Computed values

AlIn3As4 in #215, point defect Cr_{Al}, chemically ordered alloy | DD-RSH-CAM | distance from the Cr atom to its nearest neighbour, As (charge +1): 2.48 Å | displacement of the Cr atom from the lattice site (charge +1): 0.05 Å | distance from the Cr atom to its nearest neighbour, As (charge 0): 2.50 Å | displacement of the Cr atom from the lattice site (charge 0): 0.13 Å | distance from the Cr atom to its nearest neighbour, As (charge -1): 2.54 Å | displacement of the Cr atom from the lattice site (charge -1): 0.00 Å